According to GGA-PBEsol, the neutral point defect Al_Au (next to 2 Al and 10 Au) in hexagonal Au₅Al [P6̄2m] (36-atom cell, Au-rich) (remark: doubtful) has a formation energy of 0.01 eV.
At the PET-OMat-S (machine-learned potential) level, the neutral point defect V_Mo in tetragonal HfTiMoPd [P4mm] (32-atom cell, from the pure elements) shows a formation energy of 2.14 eV.
At the optB86b-vdW level, the neutral point defect V_Nb (4-fold site) in triclinic ordered NbWS₃.₅Te₀.₅ [P1] (24-atom cell, from the pure elements) (remark: doubtful: it includes the strain energy of another functional's geometry) shows a formation energy of 4.38 eV.
At the HSE level, the neutral point defect V_Ca in trigonal ordered Ba₀.₅Ca₀.₅CuSi [P3̄m1] (24-atom cell, from the pure elements) (remark: doubtful: it includes the strain energy of another functional's geometry) shows a formation energy of 4.11 eV.